Within r2SCAN+rVV10, substitutional Si on the Sn site in α-tin monoxide is found to have a nearest-neighbor Si-O distance (charge state +1) of 1.78 Å and a displacement of Si from the lattice site in charge state +1 of 0.63 Å.
Interstitial Si in monoclinic zirconium dioxide was studied in DD-RSH-CAM, where its nearest-neighbor Si-O distance (charge state +4) equals 1.68 Å, its nearest-neighbor Si-O distance (charge state +2) equals 1.66 Å and its nearest-neighbor Si-O distance (charge state 0) equals 1.74 Å.
Substitutional Si on the O site in rutile titanium dioxide (No. 136) was studied in HSE06 (remark: this charge state isn't settled), where its nearest-neighbor Si-O distance (charge state +6) equals 1.62 Å and its displacement of Si from the lattice site in charge state +6 equals 1.68 Å.
Substitutional Si on the Hf site in ferroelectric orthorhombic hafnia was studied in DD-RSH-CAM (remark: this charge state isn't settled), where its nearest-neighbor Si-O distance (charge state +4) equals 1.68 Å, its displacement of Si from the lattice site in charge state +4 equals 0.73 Å, its nearest-neighbor Si-O distance (charge state +2) equals 1.71 Å, its displacement of Si from the lattice site in charge state +2 equals 0.37 Å, its nearest-neighbor Si-O distance (charge state +1) equals 1.78 Å and its displacement of Si from the lattice site in charge state +1 equals 0.43 Å.
Interstitial Si in cubic scandia was studied in DD-RSH-CAM, where its nearest-neighbor Si-O distance (charge state +4) equals 1.60 Å, its nearest-neighbor Si-O distance (charge state +2) equals 1.68 Å, its nearest-neighbor Si-O distance (charge state 0) equals 1.67 Å and its nearest-neighbor Si-O distance (charge state -2) equals 1.69 Å.
Interstitial Si in wurtzite zinc oxide (No. 186) was studied in HSE06 (remark: this charge state isn't settled), where its nearest-neighbor Si-O distance (charge state +4) equals 1.64 Å.
Within HSE06, Si on Hf's site in HfZrO4 (Cmmm) (remark: this charge state isn't settled) is found to have a nearest-neighbor Si-O distance (charge state +4) of 1.60 Å, a displacement of Si from the lattice site in charge state +4 of 0.78 Å, a nearest-neighbor Si-O distance (charge state +3) of 1.62 Å, a displacement of Si from the lattice site in charge state +3 of 0.68 Å, a nearest-neighbor Si-O distance (charge state 0) of 1.86 Å and a displacement of Si from the lattice site in charge state 0 of 0.00 Å.
Substitutional Si on the Ga site in indium gallium zinc oxide (No. 160) was studied in HSE06, where its nearest-neighbor Si-O distance (charge state +1) equals 1.72 Å and its displacement of Si from the lattice site in charge state +1 equals 0.02 Å.
Interstitial Si in beta-gallium(III) oxide (No. 12) was studied in HSE06 (remark: this charge state isn't settled), where its nearest-neighbor Si-O distance (charge state +4) equals 1.62 Å and its nearest-neighbor Si-O distance (charge state +2) equals 1.68 Å.
Substitutional Si on the Dy site in cubic dysprosia (Wyckoff 24d, CN = 6 (O), d_avg = 2.28 Å) was studied in DD-RSH-CAM (remark: this charge state isn't settled), where its nearest-neighbor Si-O distance (charge state -3) equals 1.76 Å and its displacement of Si from the lattice site in charge state -3 equals 0.93 Å.
Within r2SCAN, Si on O's site in YAG (Y3Al5O12) (Ia-3d) is found to have a nearest-neighbor Si-O distance (charge state +6) of 1.64 Å, a displacement of Si from the lattice site in charge state +6 of 2.40 Å, a nearest-neighbor Si-O distance (charge state +4) of 1.69 Å, a displacement of Si from the lattice site in charge state +4 of 1.58 Å, a nearest-neighbor Si-O distance (charge state +2) of 1.71 Å and a displacement of Si from the lattice site in charge state +2 of 1.33 Å.
Within HSE06, interstitial Si in ferroelectric lithium niobate (remark: this charge state isn't settled) is found to have a nearest-neighbor Si-O distance (charge state +2) of 1.65 Å and a nearest-neighbor Si-O distance (charge state 0) of 1.63 Å.
Interstitial Si in zeta-niobium(V) oxide was studied in HSE06 (remark: this charge state isn't settled), where its nearest-neighbor Si-O distance (charge state +4) equals 1.76 Å and its nearest-neighbor Si-O distance (charge state +3) equals 1.74 Å.
Substitutional Si on the O site in tetragonal BTO (site 1b, first coordination shell 2 × Ti, average site–Ti distance 2.05 Å) was studied in HSE06 (remark: the perfect host is probably unstable at 0 K), where its nearest-neighbor Si-O distance (charge state +4) equals 1.63 Å, its displacement of Si from the lattice site in charge state +4 equals 1.49 Å, its nearest-neighbor Si-O distance (charge state +2) equals 1.70 Å and its displacement of Si from the lattice site in charge state +2 equals 1.09 Å.
Within r2SCAN, Si on Sn's site in rutile SnO2 (P42/mnm) is found to have a nearest-neighbor Si-O distance (charge state +1) of 1.79 Å and a displacement of Si from the lattice site in charge state +1 of 0.14 Å.